First-principles data

The V_C–O complex in molybdenum hemicarbide (Pbcn) (O coordinated by 6 Mo, vacancy formation energy included, O from H$_{2}$O releasing H$_{2}$, removed C referenced to elemental C) was studied in r2SCAN (remark: not checked against measurements), where its energy of solution ΔE$_{sol}$ (ZPE not included) equals 1.71 eV and its zero-point-corrected energy of solution ΔE$_{sol}$ equals 1.48 eV.
Within RPBE on r²SCAN geometries, Si on Ir's site in IrAl (Pm-3m) (remark: not checked against measurements) is found to have a dissolution energy of Si with elemental bulk Si and Ir as reference states of 2.98 eV.
Na on Sc's site in ScAl (Pm-3m) (rich limits set by the pure elements or spontaneous vacancies, ignoring other compounds) was studied in PBEsol on r²SCAN geometries (remark: not checked against measurements), where its solution energy of Na under Sc-rich conditions, relative to bulk Na equals 1.58 eV and its solution energy of Na under Al-rich conditions, relative to bulk Na equals 0.64 eV.
The Pt interstitial (Pt$_{\mathrm{i}}$) in tantalum mononitride (P$\bar{6}$m2) was studied in optB86b-vdW on r²SCAN geometries (remark: not checked against measurements; it pushes an atom of N off its site), where its solution energy of Pt relative to bulk Pt equals 11.83 eV.
amorphous Ta$_{75}$Si$_{25}$ with one added La atom (initially placed in the largest voids and relaxed, averaged over sites) was studied in r2SCAN (remark: not checked against measurements; a learned potential made the glass), where its solution energy relative to bulk La equals 3.23 eV.
Within r²SCAN+rVV10, one N2 molecule in a-TiO$_{2}$ (lowest-energy site in one cell, centered 2.51 Å from the nearest atom of the pristine glass, shortest contact N–O 2.66 Å) (remark: not checked against measurements; a learned potential made the glass) is found to have a binding energy of the dissolved species in the host (free gas as zero, negative if bound) of 0.32 eV and a zero-point vibrational energy (ZPVE) correction to the solution energy of 0.05 eV.
Within r²SCAN+rVV10, one CO2 molecule in a-As$_{2}$Se$_{3}$ (lowest-energy site in one cell, centered 2.96 Å from the nearest atom of the pristine glass, shortest contact O–As 3.15 Å) (remark: not checked against measurements; a learned potential made the glass) is found to have a binding energy of the dissolved species in the host (free gas as zero, negative if bound) of -0.46 eV and a zero-point vibrational energy (ZPVE) correction to the solution energy of 0.02 eV.
Within RPBE on r²SCAN geometries, Sn incorporated on the Si sublattice (Sn$_{\mathrm{Si}}$) in titanium silicocarbide (P6$_{3}$/mmc) (remark: not checked against measurements) is found to have a dissolution energy of Sn with elemental bulk Sn and Si as reference states of 0.53 eV.
The Pd interstitial (Pd$_{\mathrm{i}}$) in divanadium nitride (P$\bar{3}$1m) was studied in r2SCAN (remark: not checked against measurements), where its solution energy of Pd relative to bulk Pd equals 5.08 eV.
B trapped at a vacancy of Nb in NbC (Fm-3m) (B next to 3 C, including the vacancy's formation, B taken from B2H6 with release of H2, removed Nb referred to the pure element) was studied in PBEsol on rescaled r²SCAN geometries (remark: not checked against measurements; the defect's cell may have distorted, which slightly raises its energy), where its energy of solution ΔE$_{sol}$ (ZPE not included) equals 4.84 eV and its solution energy including r2SCAN zero-point energy equals 4.52 eV.
Within RPBE on rescaled r²SCAN geometries, the V_Ir–F complex in iridium monosilicide (Pnma) (F coordinated by 1 Si and 1 Ir, vacancy formation energy included, F from HF releasing H$_{2}$, removed Ir referenced to elemental Ir) (remark: not checked against measurements) is found to have an energy of solution ΔE$_{sol}$ (ZPE not included) of 2.98 eV and a solution energy including r2SCAN zero-point energy of 2.94 eV.
Li incorporated on the Ti sublattice (Li$_{\mathrm{Ti}}$) in RuTi (Pm$\bar{3}$m) (element-rich limits at μ$_{i}$ = μ$_{i}$(pure element) or where a vacancy formation energy reaches zero, other compounds neglected) was studied in r2SCAN (remark: not checked against measurements; may not be converged with the cell's size), where its solution energy of Li under Ru-rich conditions, relative to bulk Li equals 0.01 eV and its solution energy of Li under Ti-rich conditions, relative to bulk Li equals 1.71 eV.
Within r²SCAN+rVV10 on r²SCAN geometries, amorphous CaMgSi$_{2}$O$_{6}$ with one added Ru atom (total charge +1, E$_{F}$ halfway between the band edges, sample mean over cells with the metal at each cell's lowest-energy site) (remark: not checked against measurements; a learned potential made the glass) is found to have a solution energy relative to bulk Ru of 3.51 eV and a solution energy relative to an isolated Ru atom of -3.16 eV.
amorphous Si$_{2}$N$_{2}$O with one added Ag atom (total charge -1, E$_{F}$ halfway between the band edges, sample mean over cells with the metal at each cell's lowest-energy site) was studied in r2SCAN (remark: not checked against measurements; a learned potential made the glass; the guest binds to a flaw of the glass in some cells), where its solution energy relative to bulk Ag equals 2.10 eV and its solution energy relative to an isolated Ag atom equals -0.78 eV.
Within r²SCAN+rVV10 on rescaled r²SCAN geometries, the V_Ta–Cl complex in Ta$_{2}$AlC (P6$_{3}$/mmc) (Cl coordinated by 3 Al and 1 Ta, vacancy formation energy included, Cl from HCl releasing H$_{2}$, removed Ta referenced to elemental Ta) (remark: not checked against measurements) is found to have an energy of solution ΔE$_{sol}$ (ZPE not included) of 4.70 eV and a solution energy including r2SCAN zero-point energy of 4.70 eV.
amorphous Al$_{2}$O$_{3}$ with one added Ag atom (total charge +1, E$_{F}$ halfway between the band edges, sample mean over cells with the metal at each cell's lowest-energy site) was studied in PBEsol on r²SCAN geometries (remark: not checked against measurements; a learned potential made the glass; the glass settled further in some cells), where its solution energy relative to bulk Ag equals 1.75 eV and its solution energy relative to an isolated Ag atom equals -1.34 eV.